| Compound | Symmetry | Method | Formation energy [eV per atom] |
|---|---|---|---|
| HfTiSi2O8 | Immm | DFT-PBEsol | -2.93 |
| Ba3La3As2PSe3 | No. 8 | DFT-HSE06 | -1.96 |